Calculated properties

r2SCAN+rVV10 run on In2ZrCl6 in P-31m, at 1.5 GPa finished: lattice constant a = 7.371 Å, lattice constant c = 5.501 Å, density = 3.423 g/cm³, mean distance to the nearest neighbour = 2.598 Å, shortest distance from Zr to its first shell of neighbours = 2.474 Å, longest distance from Zr to its first shell of neighbours = 2.474 Å
G0W0+BSE run on Li7TaO6 in R3, -0.5% biaxial strain in the (10-10) plane finished: binding energy of the lowest direct exciton = 1.899 eV, energy of the lowest bright exciton = 5.624 eV, refractive index at 589 nm with excitons = 1.876